Calculated properties

| crystal | symmetry | system | theory | remark | result |
|---|---|---|---|---|---|
| IrSi | Pnma | bound Ar–vacancy pair, with the vacancy on the Ir site,, Ar surrounded by 1 Ir and 5 Si, with matrix Si pushed off the regular sites | r²SCAN+rVV10 on rescaled r²SCAN geometries | not checked against measurements; the small cell strains the interstitial, raising its energy | binding energy of interstitial argon to the vacancy excluding ZPE (positive for attraction) 2.32 eV; E_b(Ar–vacancy) for interstitial Ar (positive = bound, incl. r²SCAN ZPE) 2.32 eV |
| Mo3Al | Pm-3n | Ar trapped at a vacancy of Mo, Ar next to 6 Mo and 4 Al | r2SCAN | not checked against measurements | binding energy of interstitial argon to the vacancy excluding ZPE (positive for attraction) 6.62 eV; ZPE-corrected binding energy of interstitial argon to the vacancy (positive for attraction) 6.65 eV |
| TiSi | Pnma | bound Ar–vacancy pair, with the vacancy on the Ti site,, 7 Si and 4 Ti around the argon atom | RPBE on rescaled r²SCAN geometries | not checked against measurements; the small cell strains the interstitial, raising its energy | binding energy of interstitial argon to the vacancy excluding ZPE (positive for attraction) 4.27 eV; E_b(Ar–vacancy) for interstitial Ar (positive = bound, incl. r²SCAN ZPE) 4.28 eV |
| RuSi | Pm3̄m | bound Ar–vacancy pair, with the vacancy on the Ru site,, 8 Si and 6 Ru around the argon atom | PBEsol on rescaled r²SCAN geometries | not checked against measurements; the small cell strains the interstitial, raising its energy | binding energy of interstitial argon to the vacancy excluding ZPE (positive for attraction) 5.37 eV; E_b(Ar–vacancy) for interstitial Ar (positive = bound, incl. r²SCAN ZPE) 5.39 eV |
| WN | Pm3̄m | bound Ar–vacancy pair, with the vacancy on the N site,, 4 W and 8 N around the argon atom | r²SCAN+rVV10 on rescaled r²SCAN geometries | not checked against measurements; the lowest interstitial has a host atom off its site, which may take a high barrier to reach; in the undisturbed crystal it would dissolve less, bind to vacancies much more strongly and perhaps move faster; the small cell strains the interstitial, raising its energy | binding energy of interstitial argon to the vacancy excluding ZPE (positive for attraction) 3.62 eV; E_b(Ar–vacancy) for interstitial Ar (positive = bound, incl. r²SCAN ZPE) 3.62 eV |